{"compound": "Th2GeTe", "space_group": "R-3m", "method": "HSE06", "theoretical energy band gap [eV]": 0.00}
{"compound": "Ba2Zn4Mn2As2Te5", "space_group": "I-4m2", "method": "HSE06", "theoretical min. direct gap [eV]": 1.37, "theoretical band-gap energy (incl. SOC) [eV]": 1.24}
{"compound": "YAl4N5", "space_group": "Pca2_1", "method": "r2SCAN+rVV10", "D_calc [g/cc]": 3.89, "decomposition energy (negative if stable) [meV/atom]": 41, "E_coh [eV/atom]": 6.04}
{"compound": "Hf2B", "space_group": "P-3m1", "method": "r2SCAN", "maximum local magnetic moment [μ_B]": 0.05, "magnetisation μ0M [T]": 0.00, "modulus of the electron spin polarization P(EF) [%]": 0.00, "E(lowest non-FM order) − E(FM) [meV per magnetic atom]": -35}
{"compound": "Li3In3Sn5(211) surface", "space_group": "P-43m", "method": "r2SCAN", "surface energy [J/m²]": 0.61}
{"compound": "BaMn2P2", "space_group": "I4/mmm", "method": "r2SCAN+rVV10", "formation energy from the elements [eV/atom]": -1.06}
{"compound": "Si9CO20", "space_group": "I-4", "method": "PBE0", "magnetic moment per atom [μB per atom]": 0.00}
{"compound": "Ba3Cd2Sc2As2O5", "space_group": "I4/mmm", "method": "r2SCAN", "D_calc [g/cc]": 6.05, "decomposition energy (negative if stable) [meV/atom]": -14, "E_coh [eV/atom]": 5.10}
{"compound": "Cr3ReO8", "space_group": "P-3m1", "method": "r2SCAN", "D_calc [g/cc]": 6.49, "decomposition energy (negative if stable) [meV/atom]": 89, "E_coh [eV/atom]": 5.46}
{"compound": "BaPbSn", "space_group": "P-3m1", "system": "start: HSE06", "method": "G₀W₀@HSE06 with spin-orbit coupling", "energy margin of the class assignment at the G0W0 level [eV]": 0.65}
{"compound": "TiSnO2", "space_group": "P2_1", "method": "r2SCAN+U+rVV10", "atomic volume [Å³/atom]": 16.6}
{"compound": "FeAuSi2", "space_group": "R-3m", "method": "r2SCAN", "formation energy from the elements [eV/atom]": 0.06}
{"compound": "Cs9(CN)2I7", "space_group": "C2/m", "method": "r2SCAN", "magnetic moment per atom [μB per atom]": 0.00}
{"compound": "fluorite-type PtAl2", "space_group": "Fm-3m", "system": "(211) surface", "method": "r2SCAN", "surface energy [J/m²]": 1.63}
{"compound": "Cu2TiAl", "space_group": "Fm-3m", "method": "r2SCAN", "D_calc [g/cc]": 6.27, "E_coh [eV/atom]": 4.35, "density of states at the Fermi level [per eV per atom]": 0.398}
{"compound": "Rb2HgP", "space_group": "R-3m", "method": "HSE06", "theoretical energy band gap [eV]": 1.88}
{"compound": "Ti6Cr6SnGe5", "space_group": "P-6", "method": "r2SCAN", "formation energy from the elements [eV/atom]": -0.37}
{"compound": "Cr3Ga", "space_group": "Pm-3n", "method": "PBEsol", "bulk elastic modulus [GPa]": 240}
{"compound": "zirconyl nitrate", "space_group": "R-3", "method": "r2SCAN+rVV10", "atomic volume [Å³/atom]": 13.9}
{"compound": "CaNbV2N5", "space_group": "Cmcm", "system": "double counting: fixed, bands: r2scan, kelvin: 600", "method": "r2SCAN+DMFT at 600 K with a fixed double counting", "magnetic-ion share of the DMFT DOS at the gap edge where that share is smaller (0 if gapless or if a wide band sets the gap) [%]": 0.00}
{"compound": "Fe5ZnN2", "space_group": "Cmmm", "method": "r2SCAN", "D_calc [g/cc]": 7.37, "decomposition energy (negative if stable) [meV/atom]": 55, "E_coh [eV/atom]": 4.33, "density of states at the Fermi level [per eV per atom]": 0.32}
{"compound": "Sr3SnO4", "space_group": "P6_3mc", "method": "r2SCAN", "atomic volume [Å³/atom]": 17.3}
{"compound": "Y3NiO6", "space_group": "Pnnm", "method": "r2SCAN+U", "D_calc [g/cc]": 5.06, "decomposition energy (negative if stable) [meV/atom]": 270}
{"compound": "FeSbO3", "space_group": "Cmc2_1", "method": "r2SCAN+U", "bulk elastic modulus [GPa]": 72}
{"compound": "magnesium tetraborate", "space_group": "Ama2", "method": "G0W0 with the Bethe-Salpeter equation (from r2SCAN)", "theoretical optical energy gap from BSE on top of G0W0 [eV]": 9.95, "lowest direct exciton energy (G0W0+BSE) [eV]": 9.95, "theoretical electron–hole binding energy counted in the optical gap E_opt [eV]": 0.73}
{"compound": "MnRhO2(SeO3)", "space_group": "P-1", "method": "r2SCAN+U+rVV10", "maximum local magnetic moment [μ_B]": 3.28, "magnetisation μ0M [T]": 0.00, "E(lowest non-FM order) − E(FM) [meV per magnetic atom]": -26}
{"compound": "SiB20P20", "space_group": "P1", "method": "r2SCAN", "D_calc [g/cc]": 2.95, "decomposition energy (negative if stable) [meV/atom]": 22, "E_coh [eV/atom]": 5.24}
{"compound": "Mg2Co6C", "space_group": "Fm-3m", "method": "PBEsol", "magnetic moment per atom [μB per atom]": 0.64}
{"compound": "Sc2RuZn", "space_group": "P4/mmm", "method": "r2SCAN+rVV10", "atomic volume [Å³/atom]": 17.3}
{"compound": "CeTm2O4", "space_group": "Pnma", "method": "r2SCAN+U", "atomic volume [Å³/atom]": 13.6}
{"compound": "TiTaCr", "space_group": "C2", "method": "r2SCAN", "atomic volume [Å³/atom]": 16.2}
{"compound": "TiNbAs2", "space_group": "P2_1/m", "method": "r2SCAN", "formation energy from the elements [eV/atom]": -0.86}